According to PBEsol+D3(BJ), C₃₂H₂₂O₂ (P2₁/c) has a calculated minimum vertical band gap of 1.729 eV.
According to HSE12s, Cd₂Be₃Se₅ (I4̄m2) has a calculated minimum vertical band gap of 2.823 eV.